Compound	Space group	Theory	Result
AgGaP2Se6	P-31c, trigonal	r2SCAN+rVV10 shifted to the HSE06 gap	refractive index at 589 nm (across c) 3.65; refractive index at 589 nm (along c) 2.81
HfZr2Ni4Bi4	I-42m, tetragonal	r2SCAN shifted to the HSE06 gap	refractive index at 589 nm (across c) 5.66; refractive index at 589 nm (along c) 5.16
BaCaOsO6	P312, trigonal	r2SCAN shifted to the HSE06 gap	refractive index at 589 nm (across c) 2.52; refractive index at 589 nm (along c) 2.49
CuCrP2S6	P21/c, monoclinic	r2SCAN+rVV10 shifted to the HSE06 gap	refractive index at 589 nm (perpendicular to the ab plane) 2.56; refractive index at 589 nm (along b) 3.13; refractive index at 589 nm (along a) 3.15
Sr2YRuO6	P21/c, monoclinic	r2SCAN shifted to the HSE06 gap	refractive index at 589 nm (at 12° from a) 2.32; refractive index at 589 nm (along b) 2.33; refractive index at 589 nm (at 23° from c) 2.37
Ca3Y9Al18CrSiO48	P1	r2SCAN+U shifted to the HSE06 gap	refractive index at 589 nm (at 53° from c) 1.94; refractive index at 589 nm (at 13° from b) 2.01; refractive index at 589 nm (at 37° from c) 2.13
Li2Sc2USe6	C2/m, monoclinic	r2SCAN shifted to the HSE06 gap	refractive index at 589 nm (perpendicular to the ab plane) 2.48; refractive index at 589 nm (along a) 2.77; refractive index at 589 nm (along b) 2.79
Sr2CeCu2Se5	C2/m, monoclinic	r2SCAN shifted to the HSE06 gap	refractive index at 589 nm (along c) 2.70; refractive index at 589 nm (perpendicular to the bc plane) 2.74; refractive index at 589 nm (along b) 2.93
Rh2SeSBr2	Cm	r2SCAN+rVV10 shifted to the HSE06 gap	refractive index at 589 nm (nearly perpendicular to the bc plane) 3.36; refractive index at 589 nm (at 7° from c) 3.86; refractive index at 589 nm (along b) 3.92
TlHoGeBr6	P312, trigonal	r2SCAN+rVV10 shifted to the HSE06 gap	refractive index at 589 nm (across c) 2.18; refractive index at 589 nm (along c) 2.14
YAuSe2	Ama2, orthorhombic	r2SCAN shifted to the HSE06 gap	refractive index at 589 nm (along a) 4.44; refractive index at 589 nm (along b) 4.03; refractive index at 589 nm (along c) 3.47
BaLaAgSe3	Cmcm	r2SCAN+rVV10 shifted to the HSE06 gap	refractive index at 589 nm (along a) 2.78; refractive index at 589 nm (along b) 2.71; refractive index at 589 nm (along c) 2.73
C15H16N2O3	P-1, triclinic	r2SCAN+rVV10 shifted to the HSE06 gap	refractive index at 589 nm (at 57° from b) 1.64; refractive index at 589 nm (at 15° from a) 1.74; refractive index at 589 nm (at 38° from b) 1.96
CsSnI3	Pnma, orthorhombic	r2SCAN+rVV10 shifted to the HSE06 gap	refractive index at 589 nm (along a) 3.04; refractive index at 589 nm (along b) 3.22; refractive index at 589 nm (along c) 2.94
Sr3GaSb3	Cmce, orthorhombic	r2SCAN+rVV10 shifted to the HSE06 gap	refractive index at 589 nm (along a) 4.02; refractive index at 589 nm (along b) 3.83; refractive index at 589 nm (along c) 3.64
InCSO3F3	P-1, triclinic	r2SCAN+rVV10 shifted to the HSE06 gap	refractive index at 589 nm (nearly perpendicular to the ab plane) 1.69; refractive index at 589 nm (at 14° from b) 1.70; refractive index at 589 nm (at 23° from a) 1.73